Computed values

Calculations on the recoil ejection of HfCl from the surface of HfO2(-111) (monoclinic), bare slab with 0.8 HCl per nm² added (kick along the outward normal to the group HfCl as a whole with ligands that it shared with its neighbours, which has 6 Hf-O and 2 Cl-Hf bonds to the surface and whose Hf lies 1.82 Å below the highest atom, 1.31 nm² cell at 0 K, one trajectory after a recoil of 22.91 eV, the departing fragment being the kicked atoms with any ligands that hung on them, less any that have broken away) with r²SCAN molecular dynamics yield a force pulling the departing fragment back at t = 112.3 fs of 1.23 eV/Å, a force pulling the departing fragment back at t = 136.3 fs of 0.56 eV/Å, a force pulling the departing fragment back at t = 161.8 fs of 2.08 eV/Å, a force pulling the departing fragment back at t = 193.3 fs of 3.48 eV/Å, a force pulling the departing fragment back at t = 232.3 fs of -0.92 eV/Å and a force pulling the departing fragment back at t = 269.8 fs of 2.25 eV/Å.

Calculations on the recoil ejection of AlF from the surface of bare α-Al2O3(0001) treated so that O is replaced by 2 F (7.3 per nm²) (kick along the outward normal to the group AlF as a whole, which has 1 Al-O and 2 Al-F bonds to the surface and whose Al lies 0.88 Å below the highest atom, 1.37 nm² cell at 0 K, one trajectory after a recoil of 8.51 eV, the departing fragment being the kicked atoms with any ligands that hung on them, less any that have broken away) with r²SCAN molecular dynamics yield a force pulling the departing fragment back at t = 8.84 fs of 4.43 eV/Å, a force pulling the departing fragment back at t = 19.64 fs of 4.88 eV/Å, a force pulling the departing fragment back at t = 33.35 fs of 4.24 eV/Å, a force pulling the departing fragment back at t = 54.24 fs of -0.24 eV/Å, a force pulling the departing fragment back at t = 77.17 fs of 1.15 eV/Å and a force pulling the departing fragment back at t = 112.55 fs of -1.82 eV/Å.